Computed values

CaFeSi3 (I4mm) was studied in r²SCAN, where its Curie–Weiss temperature equals 8.0 K.
bixbyite dysprosia (temp. 300 K) was studied in r²SCAN, where its κL equals 13 W/(m K), its isotope-pure lattice thermal conductivity (LTC) equals 13 W/(m K), its phonon thermal conductivity for a grain size of 100 nm equals 5.9 W/(m K), its thermal diffusivity due to phonons equals 5.7 mm²/s, its volumetric heat capacity at constant volume equals 2.27 MJ/(m³ K) and its anharmonic linewidth/frequency (heat-capacity-weighted, %) equals 1.3.
AgPu(PO4)2 (P-1) was studied in r²SCAN+U, where its magnitude of the spin contribution to the silver magnetic moment in the presence of SOC equals 0.49 Bohr magnetons and its magnitude of the spin contribution to the plutonium magnetic moment in the presence of SOC equals 3.40 Bohr magnetons.
MgH2Se2O8 (P21/c) (temp. 300 K) was studied in r²SCAN, where its median group speed of heat-conducting phonon modes equals 2.1 km s⁻¹ and its median lifetime of heat-carrying phonons equals 6.1 ps.
Ag2FeSiS4 (Pc) was studied in r²SCAN, where its root-mean-square displacement of Ag along one axis at 298 K equals 0.167 angstrom, its root-mean-square displacement of Fe along one axis at 298 K equals 0.116 angstrom, its root-mean-square displacement of Si along one axis at 298 K equals 0.099 angstrom and its root-mean-square displacement of S along one axis at 298 K equals 0.116 angstrom.
Within HSE, Ga on the Cu site in CuCdGaS3 (Cm) (remark: further charges may be stable) is found to have a (0/2+) thermodynamic transition level above the valence band edge of 1.25 eV and a (0/2+) thermodynamic transition level below the conduction band edge of 0.17 eV.
Within r²SCAN with spin–orbit coupling, VSiTe (P4/nmm) is found to have a m_orb(V) for M ∥ c of 0.018 Bohr magnetons and a V orbital moment for magnetization along [110] of -0.011 Bohr magnetons.
Ca2Rh4IrB4 (Fmmm) was studied in r²SCAN, where its principal EFG component Vzz at the Ir site equals 25.7 ×10²¹ V/m² and its EFG asymmetry parameter η at the Ir site equals 0.33.